Formula	Symmetry	Method	Remark	Highest zone-center phonon [cm-1]
AlAs₃BIn	Cm	PET-OMat-S (machine-learned potential)	without LO-TO splitting	580